DFT results

breakdown of RuO(CH2CHCHCH2) already adsorbed on ruthenium (0001) into RuO* and CH2CHCHCH2*
functional: harmonic transition-state theory on r2SCAN+rVV10//rev-vdW-DF2
remark: the same calculation in rev-vdW-DF2 missed its lab check on barriers
log10 of the forward rate constant in s⁻¹ (200 °C): 5.9
log10 of the forward rate constant in s⁻¹ (300 °C): 7.2
log10 of the forward rate constant in s⁻¹ (400 °C): 8.1
log10 of the backward rate constant in s⁻¹ (300 °C, per site at unit coverages): 7.5

the Σ73 (1 1 12)[1-10] symmetric tilt grain boundary in bcc Ta
functional: RPBE
remark: the same calculation in r2SCAN missed its lab check
grain boundary energy: 0.914 J/m²

gaseous Nb(SiH3)F4, name: tetrafluoro(silyl)niobium
functional: ωB97M-V//ωB97X-D3(BJ)
remark: not checked against measurements
vertical ionization energy: 10.38 eV
adiabatic ionization energy (the cation is rearranged): 7.76 eV
vertical electron affinity: 1.32 eV
adiabatic electron affinity: 2.18 eV
anion vertical detachment energy: 2.81 eV

process HfF4(C2H4)(g) + e⁻ → HfF3(C2H4)(g) + F⁺(g) + 2e⁻
functional: PBE0-D3(BJ)//ωB97X-D3(BJ)
remark: not checked against measurements
thermochemical threshold energy at 0 K: 23.24 eV

single Mo adatom on α-cristobalite SiO2(101) with 4.9 NH2 per nm², unreacted with the surface
functional: rev-vdW-DF2
remark: the same calculation in r2SCAN+rVV10 missed its lab check; the surface is metastable, as it has a lower form
binding energy against the free atom (positive if bound): 0.50 eV

reaction NiCp2* → Ni(Cp)* + (Cp)* on Ni-terminated δ-Ni2Si(100) (axes b < a < c)
functional: rev-vdW-DF2
remark: this method puts whole depositions too far uphill
reaction energy (each species adsorbed separately): -2.47 eV

a-InGaZnO4 model prepared by cooling at 270 K/ps, 12 O atoms (those within 4 Å of the defect) at an O vacancy holding one H (charge +1; as H on metal; the missing O was bonded to 2 In, 1 Ga and 1 Zn; nearest metals Ga at 1.8 Å, Zn at 2.2 Å, In at 2.6 Å, In at 2.8 Å and Ga at 3.3 Å)
functional: r2SCAN meta-GGA
remark: not checked against measurements; a learned potential made the glass; without the cell's charged background, about 0.2 eV higher per unit of positive charge
mean initial-state O 1s binding-energy shift (relative to the same atoms without the defect): 0.10 eV

bare Cu(111), reaction [C5H7O2]* + Hf(OtBu)4 → OtBu* + [C5H7O2]Hf(OtBu)3* (Hf(OtBu)4 = tetrakis(tert-butoxo)hafnium) at a full inhibitor layer of acetylacetone (enol) (bound by Hacac → C5H7O2* + ½ H2; 2.7 per nm²), 1.48 nm² cell
functional: rev-vdW-DF2//r2SCAN+rVV10
remark: not checked against measurements; from a constrained structure, not a true saddle
transition-state energy (relative to the separated reactants): 0.91 eV
activation barrier (from the adsorbed state): 1.43 eV

gaseous BH2(OSiMe3), name: (trimethylsiloxy)borane
functional: ωB97X-D3(BJ)
zero-point energy: 3.744 eV

gas-phase reaction SiF4(PMe3) → SiF4 + PMe3
functional: PBE0-D3(BJ)
remark: not checked against measurements
bond dissociation enthalpy at 298 K: 29.4 kJ/mol
reaction entropy at 298 K and 1 bar: 147 J/(mol K)

neutral Hf atom interacting with a neutral Ir atom in vacuum, spin treatment: unrestricted, state: lowest found
functional: scalar-relativistic r2SCAN
net number of unpaired spins (1.8 Å apart): 1
net number of unpaired spins (2 Å apart): 1

H-covered Si(001)-2×1, strained by +3.0% in its plane, reaction Si2H6(g) + H* → SiH3* + SiH4(g) (exchange with a surface group; the molecule's Si atom gives one of its own H atoms to the leaving group, and takes the surface's) at a surface Si atom, slab model with a 2.51 nm² lateral cell
functional: transition-state theory on r2SCAN+rVV10
remark: not checked against measurements
log10 of the rate of crossing the barrier in s⁻¹ (from the gas at 1 Torr, per free site, 400 °C): -9.2
log10 of the rate of crossing the barrier in s⁻¹ (from the gas at 1 Torr, per free site, 600 °C): -6.4
log10 of the rate of crossing the barrier in s⁻¹ (from the gas at 1 Torr, per free site, 800 °C): -4.6
log10 of the rate of crossing the barrier in s⁻¹ (from the gas at 1 Torr, per free site, 1000 °C): -3.4
log10 of the rate constant of crossing the barrier in s⁻¹ (from the adsorbed state, 400 °C): -1.2
log10 of the rate constant of crossing the barrier in s⁻¹ (from the adsorbed state, 600 °C): 2.1

oxidation of the Si–Si bond in the silicon cluster model SiH2(OH)-SiH2SiH3 by HO2⁻ in aqueous solution, reactants plus 3 explicit H2O, etchant conc. 1 M, multistep oxidative route
functional: ωB97M-V/C-PCM//B3LYP-D4
remark: this method missed its lab check; the change with temperature is unreliable
log10 of the Eyring rate per bond in s⁻¹ (80 °C, 1 mol/L of etchant): 9.3

the reaction IrO(Me-amd)* → IrO* + Me-amd* on Ir(111), Me-amd: N,N'-dimethylacetamidinate
functional: optB88-vdW//rev-vdW-DF2
remark: this method puts whole depositions too far uphill
reaction energy (each species adsorbed separately): -0.44 eV

gaseous HfCl2(OMe)⁺, singlet, cation of: dichloro(methoxo)hafnium
functional: ωB97X-D3(BJ)
Hirshfeld charge on the Hf atom: 1.14 e
Hirshfeld charge on each Cl atom: -0.07 e
Hirshfeld charge on the methoxo ligand: 0.00 e

amorphous multicomponent oxide with In, Ga and Zn cations in a mole ratio of 5:1:6, O atom (of a hydroxyl; neighbours Zn at 2.03 Å (which has 4 O), In at 2.25 Å (6 O), In at 2.33 Å (6 O); H at 0.971 Å; 0.97 Å from the defect) at interstitial H (charge +1; as a hydroxyl; nearest metals Zn at 2.4 Å, Zn at 2.6 Å, In at 2.7 Å, In at 2.9 Å and Zn at 3.0 Å)
functional: r2SCAN with a full core hole
remark: such values missed their lab check; a learned potential made the glass
shift of the onset of the O K-edge absorption (relative to the same atom without the defect): 2.02 eV
shift of the centroid of the O K-edge absorption (relative to the same atom without the defect): 0.89 eV

fcc Cu(111) / fluorite AuAl2(110) junction, layers listed bottom to top, 14:3 commensurate supercell, up to 1.5% strain, close-packed directions misaligned by 4° between successive crystals
functional: r2SCAN meta-GGA
remark: this method missed its lab check; an idealized interface
work of adhesion (between the lower Cu and the upper AuAl2): 2.52 J/m²

porous organosilicate glass (SiCOH) with two methyl groups to three Si (modelled as Si27C18O45H54), reaction Si-O + HCl → Si-Cl + H-O of one molecule with one Si-O bond, lowest found in a search over such bonds
functional: r2SCAN+rVV10
remark: this method missed its lab check on reaction energies; the glass is a bond-switching model
reaction energy (from the free gas and the empty glass, negative if favourable): -0.22 eV

amorphous HfO2 with 6.7 OH/nm², reaction O-H* + HfCl4 → O-HfCl3* + HCl at a full inhibitor layer of benzenethiol (bound by PhSH + OH* → C6H5S* + H2O; 4.2 per nm²), 1.19 nm² of surface per supercell
functional: rev-vdW-DF2//r2SCAN+rVV10
remark: not checked against measurements; one patch of a glass that a learned potential made; other bonds change too
reaction energy (from the separated reactants to the separated products): 0.69 eV

amorphous multicomponent oxide with In, Ga and Zn cations in a mole ratio of 1:2:1, O atom (bonded to 1 In, 1 Ga and 1 Zn at 1.79 to 2.11 Å), quenched sample no. 4, free of defects
functional: LAK on r2SCAN geometries
remark: such values missed their lab check; a learned potential made the glass
quadrupole coupling C_Q of ¹⁷O: 4.45 MHz

Al(C2H5)3 adsorbed on Al-terminated θ-CuAl2(001) precovered with 1.1 acac per nm², 1.83 nm² cell, acac: acetylacetonate
functional: optB88-vdW//rev-vdW-DF2
remark: the same calculation in rev-vdW-DF2 missed its lab check on clean surfaces; the surface itself rearranges; it may split as it lands; the clean surface's cell may differ in width
change in adsorption energy from the clean surface (positive if weaker): -0.29 eV

near-interface Si dangling bond with three N back-bonds at Si3N4 on both polar faces of Al0.25Ga0.75N, 5.1 Å into the amorphous Si3N4 from interface 2, the N face, (000-1), of Al0.25Ga0.75N against Si3N4, total charge 0, reaction: Si• + H2 → Si-H + H
functional: HSE06 hybrid DFT
remark: one path at one site in one model; not checked against measurements
forward barrier: 0.45 eV
reverse barrier: 0.13 eV
reaction energy (final less initial state): 0.32 eV

sulfur at the coincidence-lattice interface between Cu(111) and the N-terminated (000-1) face of wurtzite-structure AlN, energetically preferred site, 0.72 nm² of interface per solute atom, 13:9 surface cells matched at 13.9°, mismatch strain of -2.2% and -2.2% taken up by AlN
functional: r2SCAN meta-GGA
remark: an idealized interface, with no sites tried inside the AlN
shortest S-Cu distance from the solute: 2.23 Å
shortest S-N distance from the solute: 3.07 Å
Bader charge of the S solute: -0.64 e
Voronoi volume of the S solute: 13.0 Å³

wurtzite gallium(III) nitride [P63mc, No. 186], Mn substituting for Ga (Mn(Ga)), q = -1, S = 5/2, without phonon–carrier scattering, orientational average
functional: PBEsol (partly with r2SCAN force constants) + T-matrix and Boltzmann transport
remark: the same calculation in r2SCAN missed its lab check on dopants that give free carriers; the defect's scattering is probably a little low; leaves out scattering by the defect's spin or reorientation
threshold defect concentration (lowering the lattice thermal conductivity at 300 K by 10%): 2.1e+19 cm⁻³
threshold defect concentration (lowering the lattice thermal conductivity at 300 K by 50%): 3.1e+20 cm⁻³

amorphous Al2O3 with 7.2 OH/nm², reaction [C4H9O3P]H* + Ru(EtCp)2 → [C4H9O3P]Ru(EtCp)* + EtCpH (Ru(EtCp)2 = bis(ethylcyclopentadienyl)ruthenium) at a full inhibitor layer of butylphosphonic acid (bound by BuPO3H2 + OH* → PC4H10O3* + H2O; 5.4 per nm²), A = 1.11 nm², P = 10 Pa
functional: transition-state theory on r2SCAN+rVV10
remark: not checked against measurements; an unconfirmed saddle; one patch of a glass that a learned potential made; the reference layer relaxed to a lower form; the separated products may be too high; the slab has a lower form; with estimated vibrations
log10 of the net rate per site in s⁻¹, ignoring competing reactions (150 °C): -37.5
log10 of the net rate per site in s⁻¹, ignoring competing reactions (250 °C): -30.8
log10 of the net rate per site in s⁻¹, ignoring competing reactions (350 °C): -26.3

bare W(110), reaction MoF6 → MoF5* + F* at a full inhibitor layer of acetylacetone (enol) (bound by Hacac → C5H7O2* + ½ H2; 2.7 per nm²), less one molecule per cell,, 1.48 nm² cell
functional: rev-vdW-DF2//r2SCAN+rVV10
remark: not checked against measurements
reaction energy (from the separated reactants to the adsorbed products): -4.00 eV

gas-phase reaction Co(dmp)3 → Co(dmp)2 + dmp, dmp: 3-dimethylaminopropyl
functional: a collision-limit estimate on ωB97M-V//PBE0-D3(BJ)
remark: not checked against measurements; a ground state's spin is unsure
log10 of an upper bound on the high-pressure rate constant in s⁻¹ (200 °C): 9.5
log10 of an upper bound on the high-pressure rate constant in s⁻¹ (300 °C): 11.7

amorphous Ga2O3 (a-Ga2O3), Ga atom (neighbours O at 1.77, 1.86 and 1.92 Å; H at 1.56 Å; nearest metal Ga at 2.94 Å; 1.56 Å from the defect) at an O vacancy holding two H (charge 0; as two H on metals; the missing O was bonded to 4 Ga; nearest metals Ga at 1.8 Å, Ga at 2.1 Å, Ga at 2.2 Å, Ga at 2.3 Å and Ga at 3.2 Å)
functional: LAK ΔSCF on r2SCAN geometries
remark: not checked against measurements; a learned potential made the glass
core-level Ga 2p binding-energy shift (relative to its element's mean in the defect-free film): -0.17 eV

amorphous TiO2 with 4.1 OH/nm², reaction Ru(tmm)(CO)3 → Ru(tmm)(CO)2* + CO (Ru(tmm)(CO)3 = tricarbonyl(trimethylenemethane)ruthenium) at a full inhibitor layer of pyridine (bound by pyridine + H* → C5H6N*; 1.4 per nm²), less one molecule per cell,, 1.46 nm² of surface per supercell
functional: r2SCAN+rVV10
remark: an unconfirmed saddle; one patch of a glass that a learned potential made
Bader charge of the reacting O atom at the transition state: -1.17 e
Bader charge of the reacting Ru atom at the transition state: 0.88 e
Bader charge of the reacting C atom at the transition state: 1.15 e

gaseous IO, name: iodine monoxide
functional: ωB97M-V//ωB97X-D3(BJ)
adiabatic ionization energy: 9.79 eV

amorphous Ga-Zn oxide (Ga:Zn = 5:1), O atom (bonded to 3 Ga; 3.59 Å from the defect) at an O vacancy (charge 0; the missing O was bonded to 3 Ga; nearest metals Ga at 1.4 Å, Ga at 1.5 Å, Ga at 2.1 Å, Ga at 3.2 Å and Ga at 3.3 Å)
functional: HSE06 on r2SCAN geometries
remark: such values missed their lab check; a learned potential made the glass
quadrupole coupling C_Q of ¹⁷O: 6.43 MHz

Pca2₁ HfO2 with 6.25% Ca on cation sites, compensated by vacancies on 3.12% of O sites, (001) film, εxx = εyy = 0%, single SQS cell (Hf30Ca2O62)
functional: DFT-LDA
remark: not checked against measurements
mean static permittivity (at fixed strain): 20.8
static permittivity normal to the film (at fixed strain): 21.7
mean optical permittivity: 5.02
static permittivity along the long axis a (at fixed strain): 18.8
static permittivity along b (at fixed strain): 21.9
static permittivity along the polar axis c (at fixed strain): 21.7